DFT results

| compound | system | functional | theoretical minimum direct band gap [eV] |
|---|---|---|---|
| beta-potassium tetrahydridoborate | (0 0 1) surface, 16.3 Å slab | PBEsol+D3(BJ) | 5.904 |